Calculated properties

When thermal ALD of MoSi2 from Mo(CO)6 followed by SiCl4 and then H2 on the Si-terminated h-MoSi2(10-11) surface (doses: 10 Pa for 2 s then 100 Pa for 10 s then 100 Pa for 10 s, with 5 s purges) is calculated with a mean-field microkinetic model on r2SCAN+rVV10//rev-vdW-DF2 (worse than guessing on published processes) (remark: this model missed its lab check; the model has no sink for the precursor's carbon, so any that stays limits growth; no growth of MoSi2; that may be false, as this functional puts deposition too far uphill), the net Mo growth per cycle at 400 °C is 0.00 atoms/nm² and the net Si growth per cycle at 400 °C is 0.00 atoms/nm².